First-principles data

Si5C3 (space group R3m), +1% uniaxial strain along [0001]
functional: HSE
density of states N(E) averaged over approximately E_F ± 0.2 eV: 0.147 states/eV per atom
strain-induced change in total energy: 1.791 meV atom⁻¹
tension-positive uniaxial stress: 4.378 GPa